{"formula": "C", "sg": "Fd-3m", "case": "Al on C's site next to O on C's site, charge 0, spin 1/2, about Cs symmetry, nucleus: C with 4 C at 1.53 to 1.54 Å, 3.7 Å from the atom with the most spin, mean of 2 alike", "xc": "r2SCAN on HSE06 geometries", "remark": "in a test radical the isotropic part was over 25% off the all-electron value", "¹³C Fermi contact term a [MHz]": 12.7, "¹³C anisotropic hyperfine parameter b (A∥ = a + 2b) [MHz]": 1.58}
{"formula": "4H-silicon carbide", "sg": "P6_3mc", "case": "vacant carbon site complexed with a substitutional vanadium impurity at the silicon site, 4H polytype, charge +1, spin 1, on the hexagonal site of C and the hexagonal site of Si, about C3v symmetry, nucleus: C with 3 Si at 1.86 to 1.89 Å and 1 V at 2.01 Å, 2.01 Å from the atom with the most spin, mean of 3 alike", "xc": "r2SCAN on HSE06 geometries", "remark": "in a test radical the isotropic part was over 25% off the all-electron value", "¹³C Fermi contact term a [MHz]": -11.8, "¹³C anisotropic hyperfine parameter b (A∥ = a + 2b) [MHz]": 0.23}